[r2SCAN] V12IrSn3 (Pmmm): principal EFG component Vzz at the Ir site = -1.17 ×10²¹ V/m², EFG asymmetry (Ir) = 0.54, Ir NQCC (absolute value) = 23.0 MHz, position of the highest-frequency peak in the iridium NQR spectrum = 12.0 MHz
[r2SCAN] Mg2PtGa6 (C2/m): principal EFG component Vzz at the Pt site = -8.35 ×10²¹ V/m², EFG asymmetry (Pt) = 0.04